Simulation summary

At the RPBE ΔSCF on r2SCAN+rVV10 geometries level, a Ti atom (bonded to 4 N, and to O of the surface) of intact adsorbed Ti(NMe2)4 on Ru(0001), with a quarter layer of O in hcp hollows (2×2) (coverage 0.99 per nm²) (remark: not checked against measurements; less sure for a transition metal in a compound) shows a core-level Ti 2p3/2 binding-energy shift (relative to Ti bonded to 4 N in gaseous Ti(NMe2)4, after adding the adsorbate-free surface's work function) of -0.02 eV. At the DFT (r2SCAN) level, a Zn atom (neighbours O at 1.95, 2.00, 2.00 and 2.08 Å; nearest metal In at 2.97 Å; 2.24 Å from the defect) at an O vacancy (charge +1; the missing O was bonded to 2 In, 1 Ga and 1 Zn; nearest metals Zn at 2.2 Å, In at 2.3 Å, In at 2.3 Å, Ga at 2.5 Å and Zn at 3.3 Å) in amorphous InGaZnO4 (remark: not checked against measurements; a learned potential made the glass; the structure isn't a minimum in HSE06; it may ionize in a larger cell; the isotropic part lacks core polarization; this form is never the stable one in HSE06) shows an a_iso(⁶⁷Zn) of 28.1 MHz, a smallest-magnitude principal value of the ⁶⁷Zn hyperfine tensor of 24.0 MHz, a principal value of A(⁶⁷Zn) with the second-largest magnitude of 25.6 MHz and a largest-magnitude principal value of the ⁶⁷Zn hyperfine tensor of 34.6 MHz. At the PBEsol ΔSCF on r2SCAN+rVV10 geometries level, a Ru atom (in C5H5Ru; bonded to 5 C, and to N of the surface) of the adsorbed product of the step RuCp2 → Ru(C5H5)* + C5H5* on bare TiN (100) substrate (adsorption density 0.86 nm⁻²) (remark: its lab check passed, but had no case like this; its calibration, in a metal, may not carry over; the product may have lower forms; less sure for a transition metal in a compound) shows a Ru 3d5/2 BE (vs. EF, one-point calibration to experiment) of 279.50 eV. According to r2SCAN+rVV10, a slab model of the orthorhombic Pca21 ZrO2 (100) surface (free-standing, 8 cation layers) (without surface passivation, polar axis along [001]) (remark: not checked against measurements; the k-mesh can miss a band edge) has an electron affinity E_vac − EC (bulk EC, avg. of both faces) of 3.41 eV.